First-principles data

Calculations on Sc₂B [R3̄m] (on the lattice of Y2B) with HSE06 yield a lowest ω_opt(Γ) (< 0 if imaginary) of 189.2 cm⁻¹.
With HSE06, we obtain for PdNi₂Ga [P4/mmm] (remark: doubtful: it relaxed to a cell whose proportions differ from the given one's by over 8%) a lowest ω_opt(Γ) (< 0 if imaginary) of 110.1 cm⁻¹.
With PBEsol, we obtain for PdAu₂In₄ [R3̄m] a lowest ω_opt(Γ) (< 0 if imaginary) of 51.96 cm⁻¹.
With r2SCAN+D3(BJ), we obtain for TiSnS₂Te₂ [P3m1] (on the lattice of ZrSnS2Te2) a lowest ω_opt(Γ) (< 0 if imaginary) of 18.75 cm⁻¹.
With r2SCAN, we obtain for CaLaAu4 [Imm2] a lowest ω_opt(Γ) (< 0 if imaginary) of 41.16 cm⁻¹.
With LDA, we obtain for Pb₃In₂O₅Se [P4/mmm] a lowest ω_opt(Γ) (< 0 if imaginary) of -170.2 cm⁻¹.
Calculations on Ga2Al2N3P [P3m1] (+1.6% biaxial strain in the (0001) plane) with r2SCAN yield a lowest ω_opt(Γ) (< 0 if imaginary) of 80.31 cm⁻¹.
With HSE06, we obtain for Cd2HgBe2Te5 [R3m] a lowest ω_opt(Γ) (< 0 if imaginary) of 22.69 cm⁻¹.
With PET-MAD-S 1.6+D3(BJ) (machine-learned potential), we obtain for Li2MgZnN2 [R3m] a lowest ω_opt(Γ) (< 0 if imaginary) of 212.3 cm⁻¹.
Calculations on Ca₈AgPd₃ [P422] with PBEsol yield a lowest ω_opt(Γ) (< 0 if imaginary) of 14.91 cm⁻¹.
With PBEsol, we obtain for SrAgP [P6₃/mmc] a lowest ω_opt(Γ) (< 0 if imaginary) of 78.70 cm⁻¹, an orientation-averaged phonon thermal conductivity at room temperature of 4.247 W/m·K, a lattice thermal conductivity perpendicular to the c axis at room temperature of 4.686 W/m·K, a lattice contribution to the c-axis thermal conductivity at room temperature of 3.370 W/m·K and an orientation-averaged phonon thermal conductivity at room temperature for isotopically pure material of 4.291 W/m·K.
With PET-OMAD-S (machine-learned potential), we obtain for NaBiW2O8 [I-4] a lowest ω_opt(Γ) (< 0 if imaginary) of 56.81 cm⁻¹.